First-principles data

[r2SCAN] silver bismuth sulfide AgBi3S6 in P-1: ΔHf = -0.25 eV atom⁻¹
[WC] Pd5AuCu2 in I4/mmm (remark: doubtful: it includes the strain energy of another functional's geometry): ΔHf = -0.05 eV atom⁻¹
[PBEsol] InRaO6I in P312: ΔHf = -1.45 eV atom⁻¹
[PBEsol] scandium chromium nitride Sc2CrN3 in I4/mmm (remark: not the ground state): ΔHf = -1.50 eV atom⁻¹
[SCAN+rVV10] Li3Ta2BiO9 in P-3m1: ΔHf = -2.23 eV atom⁻¹
[SevenNet-0 (machine-learned potential)] Co-Al compound CoAl3 in Cmcm: ΔHf = -0.31 eV atom⁻¹ [experiment: CoAl3 (phase not stated): formation enthalpy -36.4 kcal/mol (298 K)]
[TM] hexagonal zirconium monoxide in P-62m: ΔHf = -2.82 eV atom⁻¹
[HSE06+D3(BJ)] NbS2Br2 in P-1: ΔHf = -1.15 eV atom⁻¹
[HSE06] Ta-W compound TaW5 in Cmmm: ΔHf = -0.08 eV atom⁻¹
[r2SCAN] CdCu2SiO3Se in Cm: ΔHf = -1.22 eV atom⁻¹
[r2SCAN] Ga5PAs2Sb2 in Imm2: ΔHf = -0.33 eV atom⁻¹
[PBEsol] zinc gallium hafnium nitride ZnGa2HfN4 in I-42m: ΔHf = -0.72 eV atom⁻¹
[LAK] Al3InAs3P in P3m1: ΔHf = -0.54 eV atom⁻¹
[LDA] Re-Al-Pb compound ReAlPb in I4mm: ΔHf = 0.38 eV atom⁻¹
[HSE06] B4NP2As in R3m: ΔHf = -0.16 eV atom⁻¹
[PBEsol] lithium silver lanthanum oxide LiAg2La3O6 in C2/m: ΔHf = -2.38 eV atom⁻¹
[MACE-MPA-0 (machine-learned potential)] CoNiAl2 in Cm: ΔHf = -0.51 eV atom⁻¹
[PET-OMat-S+D3(BJ) (machine-learned potential)] CsSiTe3 in P-1: ΔHf = -0.44 eV atom⁻¹
[vdW-DF-cx] Ti3Cu2Al in P4/mmm (remark: doubtful: it includes the strain energy of another functional's geometry): ΔHf = -0.17 eV atom⁻¹
[HSE06] barium iron tantalate in Fm-3m (remark: not the ground state): ΔHf = -2.80 eV atom⁻¹
[PBEsol+SOC] La-Ag-In compound La2AgIn3 in P3m1 (remark: doubtful: it includes the strain energy of another functional's geometry): ΔHf = -0.53 eV atom⁻¹
[PET-OMAD-S (machine-learned potential)] sodium arsenide in Pm-3m: ΔHf = -0.23 eV atom⁻¹ [experiment: Na3As (P63/mmc): formation enthalpy -217.7 kJ/mol]
[PBEsol] Ag-Co-Sn compound AgCo4Sn in F-43m: ΔHf = 0.22 eV atom⁻¹
[optB88-vdW] Rh-Cu compound RhCu4 in I4/mmm (remark: doubtful: it includes the strain energy of another functional's geometry): ΔHf = 0.06 eV atom⁻¹
[MS2] indium gallium antimonide In2GaSb3 in I-4m2 (remark: doubtful: it includes the strain energy of another functional's geometry): ΔHf = -0.08 eV atom⁻¹
[r2SCAN] tin phosphide Sn3P4 in P-43m: ΔHf = 0.03 eV atom⁻¹
[vdW-DF3-opt2] Al5PAs3Sb in R3m: ΔHf = -0.43 eV atom⁻¹
[PBEsol] TiZr2V in F-43m: ΔHf = 0.21 eV atom⁻¹
[PBEsol] lanthanum scandate in R3c: ΔHf = -3.59 eV atom⁻¹
[vdW-DF-cx] Pd3TeS3Se2 in Cm (remark: doubtful: it includes the strain energy of another functional's geometry): ΔHf = -0.32 eV atom⁻¹
[LDA] Sb3ScSe2S2Te2 in Cm (remark: doubtful: it includes the strain energy of another functional's geometry): ΔHf = -0.61 eV atom⁻¹
[PBEsol+D3(BJ)] Ga2Al2N3P in Cmm2 (remark: doubtful: it includes the strain energy of another functional's geometry): ΔHf = -0.66 eV atom⁻¹